First-principles data

Within r2SCAN, Ag impurity at the bcc-Mo Σ11(113)[1-10] STGB (solute at its minimum-energy site, area per solute 0.99 nm²) is found to have a shortest Ag-Mo distance from the solute of 2.81 Å, a Bader charge of the Ag solute of -0.35 e and a Voronoi volume of the Ag solute of 20.4 Å³.